Computed values

W_Ni substitutional defect at the (110) twin boundary of MnP-type NiSi, 1.47 solute atoms per nm²; r²SCAN (remark: not checked against measurements); segregation energy relative to the equivalent site in bulk NiSi (negative if bound), most stable site -0.42 eV